cubic CsMnF3 (Pm-3m) | PET-OMat-S (machine-learned potential) | arithmetic mean of the Voigt and Reuss shear moduli: 28.81 GPa | E_Hill: 74.04 GPa | VRH Poisson's ratio: 0.285 | longitudinal sound velocity v_l (polycrystalline): 4.476 km s⁻¹ | polycrystalline shear wave velocity: 2.454 km s⁻¹ | Debye characteristic temperature from elastic data: 316.8 K
GeHf2O6 (C2) | MACE-MPA-0 (machine-learned potential) | arithmetic mean of the Voigt and Reuss shear moduli: 12.64 GPa | E_Hill: 31.53 GPa | VRH Poisson's ratio: 0.248 | longitudinal sound velocity v_l (polycrystalline): 2.824 km s⁻¹ | polycrystalline shear wave velocity: 1.635 km s⁻¹ | Debye characteristic temperature from elastic data: 197.4 K
beta-Si₃N₄, P63 before optimization | SevenNet-l3i5 (machine-learned potential) | arithmetic mean of the Voigt and Reuss shear moduli: 114.7 GPa | E_Hill: 294.6 GPa | c11: 385.4 GPa | c12: 179.0 GPa | c13: 105.4 GPa | c33: 499.2 GPa [measured: shear modulus 122 GPa (β, ceramic, hot-pressed, directional average), Young's modulus 290 GPa (hot-pressed engineering ceramic), C11 438 GPa (β, gas-pressure sintered polycrystal, single-crystal constants derived from X-ray elastic constants via Kröner model, X-ray diffraction), C12 195 GPa (β, single crystal), C13 120 GPa (β, whiskers), C33 600 GPa (β, single crystal, single-crystal grains in sintered ceramic)]
Ba₂PbSnO₆ (Fm3̄m) | DFT (PBEsol) | arithmetic mean of the Voigt and Reuss shear moduli: 79.38 GPa | E_Hill: 198.2 GPa | c11: 253.9 GPa | c12: 70.06 GPa | c44: 71.96 GPa | VRH Poisson's ratio: 0.248
Fe₂CoPd (Pmmm) | MACE-MPA-0 (machine-learned potential) | arithmetic mean of the Voigt and Reuss shear moduli: 39.87 GPa | E_Hill: 110.0 GPa | VRH Poisson's ratio: 0.380 | longitudinal sound velocity v_l (polycrystalline): 4.787 km s⁻¹ | polycrystalline shear wave velocity: 2.109 km s⁻¹ | Debye characteristic temperature from elastic data: 302.8 K
PtZnOSe (R3m) | PET-OMat-S (machine-learned potential) | arithmetic mean of the Voigt and Reuss shear moduli: 18.01 GPa | E_Hill: 50.59 GPa | c11: 96.26 GPa | c12: 85.45 GPa | c13: 54.84 GPa | c33: 243.6 GPa
CoAu₂Ag (C2/m) | PET-OMat-S (machine-learned potential) | arithmetic mean of the Voigt and Reuss shear moduli: 25.30 GPa | E_Hill: 70.91 GPa | VRH Poisson's ratio: 0.401 | longitudinal sound velocity v_l (polycrystalline): 3.288 km s⁻¹ | polycrystalline shear wave velocity: 1.337 km s⁻¹ | Debye characteristic temperature from elastic data: 177.2 K
Cu₂GaInO₄ (P3̄m1) | DFT (PBEsol) | arithmetic mean of the Voigt and Reuss shear moduli: 43.54 GPa | E_Hill: 118.8 GPa | c11: 188.2 GPa | c12: 86.53 GPa | c13: 111.0 GPa
Ru3Si2 (P-6m2) | PET-OMat-S (machine-learned potential) | arithmetic mean of the Voigt and Reuss shear moduli: 14.61 GPa | E_Hill: 42.88 GPa | c11: 270.2 GPa | c12: 245.6 GPa | c13: 142.4 GPa | c33: 363.8 GPa
MnCo₂Pt (Pmm2) | PET-OMat-S (machine-learned potential) | arithmetic mean of the Voigt and Reuss shear moduli: 65.64 GPa | E_Hill: 170.1 GPa | VRH Poisson's ratio: 0.295 | longitudinal sound velocity v_l (polycrystalline): 4.347 km s⁻¹ | polycrystalline shear wave velocity: 2.343 km s⁻¹ | Debye characteristic temperature from elastic data: 333.1 K
MgCd₂MnS₄ (Pm) | MACE-MPA-0 (machine-learned potential) | arithmetic mean of the Voigt and Reuss shear moduli: 14.77 GPa | E_Hill: 40.58 GPa
CuGeSeTe (P4/mmm) | PET-OMat-S (machine-learned potential) | arithmetic mean of the Voigt and Reuss shear moduli: 27.31 GPa | E_Hill: 71.80 GPa | c11: 104.9 GPa | c12: 76.98 GPa | c13: 27.91 GPa | c33: 112.2 GPa